Calculations on CdAs2 [Pna21] with HSE06+D3 yield a net magnetization of 0.00 μ_B/atom. With r²SCAN, we obtain for Cs2LiGaF6 [P4/nmm] a net magnetization of 0.00 μ_B/atom. Calculations on Be2ZnAs2 [P-3m1] with r²SCAN yield a net magnetization of 0.00 μ_B/atom. With r²SCAN, we obtain for BaPd2As2 [P4/mmm] a net magnetization of 0.00 μ_B/atom. Calculations on KYSi [P4/nmm] with r²SCAN yield a net magnetization of 0.00 μ_B/atom. Calculations on NaSbTeO6 [Pnn2] with r²SCAN yield a net magnetization of 0.00 μ_B/atom. With r²SCAN, we obtain for MgGa2GeO6 [R3] a net magnetization of 0.00 μ_B/atom. Calculations on Ga3Al [Cm] with r2SCAN+rVV10 yield a net magnetization of 0.00 μ_B/atom. Calculations on ErIrSn [P-62m] with r²SCAN (remark: 4f moments left out) yield a net magnetization of 0.00 μ_B/atom. Calculations on Dy2O2Te [C2/c] with HSE06 (remark: 4f moments left out) yield a net magnetization of 0.00 μ_B/atom. Calculations on LaAu2Cd2 [I4/mmm] with r²SCAN yield a net magnetization of 0.00 μ_B/atom. With PBEsol, we obtain for BaNi2P2 [I4/mmm] a net magnetization of 0.00 μ_B/atom. With r²SCAN, we obtain for Zr4RhAs [I422] a net magnetization of 0.00 μ_B/atom. With r2SCAN+rVV10, we obtain for CaInN [P4/nmm] a net magnetization of 0.00 μ_B/atom. Calculations on CaSiN2 [I-42d] with r²SCAN yield a net magnetization of 0.00 μ_B/atom. With PBEsol, we obtain for RbGaH4 [F-43m] a net magnetization of 0.00 μ_B/atom.